Calculated properties

TaNbO5 in P21/m, monoclinic, under +2.25% shear between [001] and [010] | HSE06@PBE (remark: doubtful: the step to a band edge, which was taken from another method's bands, may not hold here) | calculated energy band gap 4.00 eV
MgHg2ZnSe4 in C2 | HSE06 hybrid DFT | calculated energy band gap 1.24 eV